DFT results

Task: estimate the r2SCAN meta-GGA result for Na2Si3O7 (space group Cmc2_1, #36).
Answer: heat of formation -2.8 eV/atom

Task: estimate the r2SCAN meta-GGA result for Mg2LaPN4 (space group P3_121, #152).
Answer: heat of formation -1.2 eV/atom